Calculated properties

Within r2SCAN, rhombohedral HfZrCS (#160) is found to have an a of 3.388 Å and a c lattice constant of 18.33 Å.
Within r2SCAN, the tetragonal Sr2Ca2Mg (110) surface (#139) (film thickness 5.9 Å) is found to have a mean density of states in a window of roughly ±0.2 eV centred on E_F of 1.080 states/eV per atom.